| compound | system | method | remark | d_min(Si–Co) [angstrom] | longest Si–Co bond length [angstrom] | lower end of the Si–Si bond-length range [angstrom] | longest Si–Si bond length [angstrom] | surface–adsorbate Si–Zn bond length [angstrom] |
|---|---|---|---|---|---|---|---|---|
| clean Si-Co-Si trilayer-terminated CoSi₂(111) | surface Si atom (bonded to 3 Co and 2 Si, and to Zn of the adsorbate; level with the adsorbate-free surface's top heavy atom; one of 3 alike) beside reacted ZnEt2 (split into C2H5Zn (on Co and Si) and C2H5 (on Si)), at a coverage of 0.91/nm² | r²SCAN+rVV10 | other products may be lower | 2.22 | 2.26 | 2.55 | 2.57 | 2.60 |